With MACE-MPA-0 (machine-learned potential), we obtain for LiTaPt2 in P4/mmm, no. 123 a lowest zone-centre optic mode frequency (negative when imaginary) of 77.01 cm-1.
With GGA-PBEsol, we obtain for GeSeS in P4/mbm a lowest zone-centre optic mode frequency (negative when imaginary) of -73.78 cm-1.